Computed values

Cd2Sc3AlO8 (R-3m), on the lattice of Zn2Sc3AlO8 by r²SCAN → electron effective mass m* 0.40 m₀
NiMnAu4Ge2S8 (Amm2) by PET-OMat-S (machine-learned potential) → average volume per atom 21.2 Å^3/atom
GaAl2P2As (I4mm), biaxially strained by +1.5% in the (110) plane by GFN1-xTB (tight binding) → energy relative to the unstrained structure 4.576 meV atom⁻¹, avg. in-plane stress (+ = tension) 2.606 GPa
Al3CuRh4 (R-3m), +1% [1-100] uniaxial strain by GGA-PBEsol → mean density of states in a window of roughly ±0.2 eV centred on E_F 0.369 states/eV per atom, energy relative to the unstrained structure 1.044 meV atom⁻¹, uniaxial stress (tension positive) 2.667 GPa
Bi2Mg2RbCs (P4mm) by HSE → calculated min. direct gap 1.105 eV
Mo5Co (Cmmm) by OFR2 → mean density of states in a window of roughly ±0.2 eV centred on E_F 0.856 states/eV per atom, near-E_F spin polarization 0.89 %, maximum spin magnetic moment on a single atom 1.576 Bohr magnetons
VHfO4 (C2/m), biaxially strained by +1.6% in the (001) plane by r²SCAN → average volume per atom 13.2 Å^3/atom
Ru4TaNb3 (P4/mmm) by HSE → E_f -0.39 eV per atom
ZrTeSe4 (C2/m), biaxially strained by -1.5% in the (100) plane by HSE06+D3 → average volume per atom 26.5 Å^3/atom
Ag2Ce2O2TeS (Imma) by r2SCAN+SOC → magnetic moment per atom 0.24 μB/atom
ScY3O6 (R3), +0.8% [0001] uniaxial strain by GGA-PBEsol → energy relative to the unstrained structure 0.381 meV atom⁻¹, uniaxial stress (tension positive) 1.135 GPa
CuSi (P63/mmc) by r²SCAN → mass density 4.536 g/cc, average nearest-neighbour interatomic distance 2.336 Å, lattice parameter along the a axis 4.072 Å, unit-cell parameter c 4.672 Å, minimum distance from Cu to any other atom 2.336 Å
Mo7Cu (P4/mmm) by r²SCAN → mean density of states in a window of roughly ±0.2 eV centred on E_F 0.827 states/eV per atom
SO3 (P21/c), biaxially strained by +1% in the (001) plane by rev-vdW-DF2 → median optical excitation energy 10.10 eV, energy relative to the unstrained structure 0.044 meV atom⁻¹, avg. in-plane stress (+ = tension) 0.464 GPa
Ti2LaBaN5 (P4/mmm), +0.5% [001] uniaxial strain by GGA-PBEsol → average volume per atom 13.9 Å^3/atom
C10H12As2 (P-1) by rVV10 (remark: doubtful: two programs disagree under rVV10) → electron effective mass m* 5.09 m₀